Calculated properties

compound & case & functional & mean length of its O-Ta bonds to the surface (before the kick) [Å] & Bader charge of the kicked O (before the kick) [e] & mean Bader charge of the Ta bonded to it (before the kick) [e] \\
\hline
initially bare cubic TaN(100), then modified (added O: 7.8 per nm²) & recoil ejection of O from the surface, kick along the outward normal to the O atom, which has 2 O-Ta bonds to the surface and is outermost, 0.77 nm² cell at 0 K & r²SCAN & 1.94 & -1.18 & 2.58 \\